CGe$_4$Si$_5$ (space group Imm2, No. 44), +1.5% biaxial strain in (001), no Poisson relaxation
functional: MACE-MPA-0 (machine-learned potential)
minimum optical phonon frequency ω$_{min}$ at the Γ point (imaginary modes negative): 73.25 cm-1

γ-TiCu (space group P4/nmm), at 1.5 GPa
functional: PET-MAD-S 1.6 (machine-learned potential)
remark: without LO-TO splitting
highest Γ-point phonon frequency: 309 cm-1

BiAsSe2Te (space group R3m)
functional: PBE+D3(BJ)
elastic modulus C$_{13}$: 27.75 GPa
elastic modulus C$_{33}$: 51.12 GPa
elastic modulus C$_{44}$: 35.52 GPa
Poisson's ratio ν$_H$ in the Hill approximation: 0.238

CuAu-type GaInP$_2$
functional: HSE06@PBE
calculated E$_g$: 1.46 eV
experimental value: Ga0.5In0.5P (alloy, F-43m): band gap 1.98 eV

cristobalite-like BO$_4$P, -3% biaxial strain parallel to (001)
functional: DFT (PBE)
calculated E$_g$: 7.34 eV

Bi$_3$SbSe$_2$Te$_4$, free-standing 2D crystal, +0.75% in-plane biaxial strain
functional: PBE+rVV10L
remark: doubtful
VBM depth below vacuum: 5.72 eV

Ge$_5$Si$_3$ (space group Pmm2, No. 25), -1.5% biaxial strain parallel to (100)
functional: hybrid DFT (HSE06)
calculated direct band gap: 0.992 eV

CdMgTe$_2$ (space group P$\bar{4}$m2, No. 115)
functional: optB88-vdW
total energy with respect to the R3m structure: 0.57 meV per atom